Crystal, Case, Theory, Remark, Ni 2p3/2 BE shift from the substrate signal [eV], Ni 2p3/2 initial-state shift vs. the substrate line [eV], ΔBE_final(Ni 2p3/2) vs. substrate peak [eV]
"bare NiSi(010), in the setting Pnma, whose b is the shortest axis", "surface Ni atom (bonded to 4 Si, and to Si of the adsorbate; level with the adsorbate-free surface's top heavy atom) beside reacted SiCl2 (split into ClSi (on Ni and Si) and Cl (on Si)), coverage 0.89 per nm²", r²SCAN ΔSCF on r²SCAN+rVV10 geometries, "its lab check passed, but had no case like this; the thin slab distorts; the surface is metastable, as it has a lower form; other products may be lower", -0.42, -0.53, 0.11